Simulation summary

At the r²SCAN+D4 level, a sheet of SrH2S2 in P-3m1 (number of layers: 2) shows an EA of 1.23 eV.

At the HSE level, the point defect V_F[0] (site 5 of 6) in a sheet of MnAs2F12 (supercell of 45 atoms) (remark: doubtful) shows an EA of 7.85 eV.

At the r²SCAN level, PtGeTe(001) surface in P2_13 (thickness t = 15.6 Å) shows an EA of 4.82 eV.

According to GGA-PBEsol, a sheet of ZrP2O6F2 has an EA of 3.66 eV.

According to vdW-DF-cx, a (001)-oriented surface of NbO2 (niobium oxide) in P2_1/c (thickness t = 10.1 Å) has an EA of 4.26 eV.

According to WC, the (100) surface of ramsdellite TiO2 in Pnma (18.8 Å film) has an EA of 5.23 eV. When TiO2 (rutile, P42/mnm) is measured, the electron affinity is 4 eV (single crystal, vacuum-reduced n-type, derived using Au work function 4.9 eV, Au Schottky barrier height).

At the GGA-PBEsol level, Ga3Al2P3Sb2(100) surface in Imm2 (thickness t = 8.1 Å) shows an EA of 4.24 eV.

At the r²SCAN level, a (010) film of Li2TlCl3 (about 8 Å thick (on the ordered crystal's own axes), with In for the outermost Tl) shows an EA of 3.00 eV.

According to HSE12, a sheet of AsSeCl in C2/m (number of layers: 3) has an EA of 4.64 eV.

According to GGA-PBEsol, a (010)-oriented surface of AgGaTe2 (silver gallium telluride) in P2_1/c (thickness t = 8.2 Å) has an EA of 4.03 eV.

According to EV93, Cd3Se2Te(010) surface in Imm2 (thickness t = 6.6 Å) has an EA of 3.45 eV.

At the r²SCAN level, a (010)-oriented surface of In2F3 (indium fluoride) in C2/m (thickness t = 4.3 Å) shows an EA of 3.52 eV.

According to AM05, a (100) film of BaCdBiF (about 9 Å thick (on the ordered crystal's own axes)) has an EA of 1.90 eV.

At the HSE03 level, Be2SeTe(110) surface in I-42d (thickness t = 7.6 Å) shows an EA of 3.32 eV.

According to WC, the (11-20) surface of Cd2Zn2S3Te in R3m (4.0 Å film) has an EA of 3.23 eV.

At the r²SCAN level, the (100) surface of CaMgSi2P4 in I-4 (9.5 Å film) shows an EA of 4.62 eV.

At the r²SCAN level, a sheet of WMoTe4 (tungsten molybdenum telluride) shows an EA of 3.84 eV.

At the r²SCAN level, the (100) surface of Li2RaSiS4 in I-42m (9.9 Å film) shows an EA of 3.01 eV.

At the r²SCAN+D3(BJ)-ATM level, Cd2OSe(100) surface in Cmc2_1 (thickness t = 5.6 Å) shows an EA of 4.35 eV.

At the SG4 level, B3NPAs(010) surface in Cm (thickness t = 8.9 Å) shows an EA of 4.27 eV.

According to HSE12, a (100)-oriented surface of MgHg2S3 (magnesium mercury sulfide) in Cmc2_1 (thickness t = 12.3 Å) has an EA of 4.13 eV.

According to r²SCAN, a (010)-oriented surface of Cd2HgZn2S5 (cadmium mercury zinc sulfide) in Cm (thickness t = 6.0 Å) has an EA of 4.00 eV.

At the r²SCAN+rVV10 level, a (11-20)-oriented surface of CsLi2BiBr6 (cesium lithium bismuth bromide) in R-3 (thickness t = 10.4 Å) shows an EA of 3.80 eV.

At the HSE level, RaAg2SiSe4(001) surface in I222 (thickness t = 4.2 Å) shows an EA of 3.03 eV.

At the SCAN level, a sheet of KSnFBr2 in P2_1/m (number of layers: 2) shows an EA of 2.85 eV.

According to GGA-PBEsol, K2NaTiOF5(100) surface in I4mm (thickness t = 11.7 Å) has an EA of 2.89 eV.

According to revTPSS, the (11-20) surface of wurtzite AlP in P63mc (3.9 Å film) has an EA of 3.68 eV.

According to r²SCAN, a (11-20) film of RbCrVCl6 (about 9 Å thick, with F for the outermost Cl) (remark: doubtful: the cells may differ in a second way, such as a distortion that only some of them made, so their differences needn't come from the stated change) has an EA of 4.35 eV.

According to HSEsol+SOC, Pb2Cd2S3Te(010) surface in Cm (thickness t = 4.1 Å) has an EA of 3.12 eV.

At the HISS level, a sheet of SrHI in P4/nmm (1 monolayer) shows an EA of 2.15 eV.

According to HSE, Cd4HgS4Se(100) surface in Imm2 (thickness t = 8.3 Å) has an EA of 4.17 eV.

According to WC, a (10-10)-oriented surface of RbK2I3 (rubidium potassium iodide) in P-3m1 (thickness t = 13.1 Å) has an EA of 1.55 eV.